Simulation summary

Within PBEsol, GaNiPdTi (F-43m, No. 216) is found to have an elastic modulus C44 of 73.40 GPa and an isotropic Poisson ratio (VRH) of 0.420.
ZnPt₂Au (I-4m2, No. 119) was studied in MACE-MPA-0 (machine-learned potential), where its elastic modulus C44 equals 53.27 GPa, its isotropic Poisson ratio (VRH) equals 0.400, its longitudinal sound velocity vl (polycrystalline) equals 3.516 km/s, its polycrystalline shear wave velocity equals 1.434 km/s and its elastic Debye temperature θD equals 192.6 K.
Pd₂PtSi₂ (P4/mbm, No. 127) was studied in MACE-MPA-0 (machine-learned potential), where its elastic modulus C44 equals 8.53 GPa, its isotropic Poisson ratio (VRH) equals 0.453, its longitudinal sound velocity vl (polycrystalline) equals 4.284 km/s, its polycrystalline shear wave velocity equals 1.254 km/s and its elastic Debye temperature θD equals 173.2 K.
Within N12, AlCuPtRu (F-43m, No. 216) is found to have an elastic modulus C44 of 112.6 GPa, an isotropic Poisson ratio (VRH) of 0.324, a longitudinal sound velocity vl (polycrystalline) of 5.131 km/s, a polycrystalline shear wave velocity of 2.617 km/s and an elastic Debye temperature θD of 368.9 K.
Within MACE-MPA-0 (machine-learned potential), Pt2AuAl (P4/mmm) is found to have an elastic modulus C44 of 78.85 GPa, an isotropic Poisson ratio (VRH) of 0.354, a longitudinal sound velocity vl (polycrystalline) of 4.204 km/s, a polycrystalline shear wave velocity of 1.996 km/s and an elastic Debye temperature θD of 267.6 K.
Ni₂PdCoN (P4/mmm, No. 123) was studied in MACE-MPA-0 (machine-learned potential) (remark: not the ground state), where its elastic modulus C44 equals 81.50 GPa, its maximum phonon frequency at Γ (simulation cell) equals 515.4 cm-1, its isotropic Poisson ratio (VRH) equals 0.328, its longitudinal sound velocity vl (polycrystalline) equals 5.713 km/s, its polycrystalline shear wave velocity equals 2.888 km/s and its elastic Debye temperature θD equals 436.6 K.
Within PET-OMAD-S (machine-learned potential), Zn₂Cu₂MgSr (P-3m1, No. 164) is found to have an elastic modulus C44 of 21.48 GPa, an isotropic Poisson ratio (VRH) of 0.281, a longitudinal sound velocity vl (polycrystalline) of 4.092 km/s, a polycrystalline shear wave velocity of 2.259 km/s and an elastic Debye temperature θD of 281.3 K.
Within GFN1-xTB (tight binding), Al₂B₆N₅P₃ (P3m1, No. 156) is found to have an elastic modulus C44 of 88.87 GPa, an isotropic Poisson ratio (VRH) of 0.270, a longitudinal sound velocity vl (polycrystalline) of 10.41 km/s, a polycrystalline shear wave velocity of 5.843 km/s and an elastic Debye temperature θD of 908.0 K.